Computed values

HSEsol predicts that hexagonal NiAu₃ (P6₃/mmc) (remark: doubtful: it includes the strain energy of another functional's geometry) has an energy relative to the P4/mmm phase of 50.99 meV per atom.

PBEsol gives trigonal ordered Mg₀.₅Zn₀.₅O (P3m1) an energy relative to the P4/mmm phase of 5.01 meV per atom.

HSE06 predicts that monoclinic TaRh (P2₁/m) (remark: doubtful: it includes the strain energy of another functional's geometry) has an energy relative to the P4/mmm phase of -21.02 meV per atom.

r2SCAN predicts that rhombohedral RhPt (R3̄m) (remark: doubtful) has an energy relative to the P4/mmm phase of 9.94 meV per atom.

PET-MAD-S 1.6 (machine-learned potential) predicts that orthorhombic TiGa (Pnma) has an energy relative to the P4/mmm phase of 79.69 meV per atom.

rev-vdW-DF2 gives tetragonal Ti₂Ru (I4/mmm) (remark: doubtful: it includes the strain energy of another functional's geometry) an energy relative to the P4/mmm phase of -15.75 meV per atom.

WC predicts that hexagonal Mg₃BN₃ (P6₃/mmc) has an energy relative to the P4/mmm phase of 3.16 meV per atom.